Calculated properties

When BSbO₄ in I4₁/amd is calculated with r2SCAN+D3(BJ), the average electron effective mass is 0.30 mₑ. When Mg3Zn5O8 in P3m1 (+3% uniaxial strain along [1-100]) is calculated with GGA-PBEsol, the average electron effective mass is 0.24 mₑ. When LaYAl2O6 in P4/mmm is calculated with GGA-PBE, the average electron effective mass is 0.52 mₑ. When cubic lanthanum oxide is calculated with r²SCAN, the average electron effective mass is 0.68 mₑ. We ran r2SCAN+D3(BJ)-ATM on ZrSnHf2Si4O16 in Immm (-1.2% biaxial strain in the (001) plane) and found that its average electron effective mass is 0.77 mₑ. When WMoS₄ in R3m is calculated with GFN1-xTB (tight binding) (remark: doubtful: it relaxed to a cell whose proportions differ from the given one's by over 8%), the average electron effective mass is 0.86 mₑ. When TiGeSi2N4O2 in P1 (-1% uniaxial strain along [010]) is calculated with GGA-PBE (remark: doubtful), the average electron effective mass is 1.47 mₑ. When W₂MoO₉ in Cmmm is calculated with GGA-PBEsol (remark: doubtful: the gap is so narrow that the bands may be inverted), the average electron effective mass is 0.22 mₑ. We ran GGA-PBEsol on GeSi₄ in R3m ((10-10) in-plane biaxial strain of +1%) (remark: doubtful: the gap is so narrow that the bands may be inverted) and found that its average electron effective mass is 0.26 mₑ. When Hf2SnSiO8 in Pmmm is calculated with r²SCAN, the average electron effective mass is 0.48 mₑ. We ran r²SCAN on InGa₃Al₂N₆ in Cm (uniaxial strain ∥ [010]: +1%) and found that its average electron effective mass is 0.21 mₑ. We ran GGA-PBE on B₂PN in P-4m2 ((001) in-plane biaxial strain of -2.4%) and found that its average electron effective mass is 0.26 mₑ. When Sn₃SiO₈ in R-3 is calculated with optB88-vdW, the average electron effective mass is 0.13 mₑ. We ran optB86b-vdW+U on BaSrZr₂O₆ in Fm-3m and found that its average electron effective mass is 0.49 mₑ. When Ga₄PAs₃ in Amm2 ((001) in-plane biaxial strain of +3%) is calculated with PBEsol+SOC (remark: doubtful: the gap is so narrow that the bands may be inverted), the average electron effective mass is 0.03 mₑ. In the lab, GaP0.25As0.75 (alloy, F-43m) shows an electron mass of 0.15 m_e (5.7e+18 carriers per cm³, 300 K, n-type, reflectivity and Faraday rotation). We ran r²SCAN on GeSn3O8 in P312 and found that its average electron effective mass is 0.47 mₑ.